First-principles data

When the (001) surface of AgCu4 (C2/m) (4.1 Å film) is calculated with r²SCAN, the surface energy γ is 1.76 J m⁻².